Ti15MnSi16 (Cm) / LDA / modulus of rigidity 104 GPa / Young's modulus (Y) 257 GPa
double perovskite Sr2InOsO6 / r2SCAN / modulus of rigidity 70 GPa / Young's modulus (Y) 184 GPa
h-ZrRuAs / r2SCAN / modulus of rigidity 88 GPa / Young's modulus (Y) 230 GPa
ZrCoP (Pnma) / r2SCAN+rVV10 / modulus of rigidity 127 GPa / Young's modulus (Y) 317 GPa
Mg2SnO4 (Imma) / r2SCAN+rVV10 / modulus of rigidity 69 GPa / Young's modulus (Y) 179 GPa
Au2BiSb3 (R-3) / r2SCAN+rVV10 / modulus of rigidity 28 GPa / Young's modulus (Y) 76 GPa
AgCuZnSiTe4 (I-4) / r2SCAN+rVV10 / modulus of rigidity 22 GPa / Young's modulus (Y) 59 GPa
Na3SmCl6 (R3) / r2SCAN+rVV10 / modulus of rigidity 10 GPa / Young's modulus (Y) 26 GPa
1T-PtSe2 / r2SCAN+rVV10 / modulus of rigidity 30 GPa / Young's modulus (Y) 73 GPa
Y5Pd2Te2 (Cmce) / r2SCAN / modulus of rigidity 22 GPa / Young's modulus (Y) 60 GPa
NdFe5Ga7 (Imm2) / r2SCAN / modulus of rigidity 65 GPa / Young's modulus (Y) 164 GPa
LiNbO3-type LiUO3 / r2SCAN / modulus of rigidity 59 GPa / Young's modulus (Y) 147 GPa